Computed values

r2SCAN meta-GGA gives a selenium substitutional on oxygen (site 3 of 3) in Na₃InP₂O₈ in C2/m (1 in 24) a ΔE_sub of 4.18 eV.